| Formula | System | Method | Remark | ⁹⁹Tc quadrupole coupling χ = eQV_zz/h [MHz] |
|---|---|---|---|---|
| monoclinic ZrO2 | substitutional Tc on the Zr site, charge +2, spin 1/2, about C1 symmetry, nucleus: Tc with 7 O at 1.81 to 2.34 Å, part of the defect and with the most spin | DD-PBE0 on HSE06 geometries | not checked against measurements | 64.2 |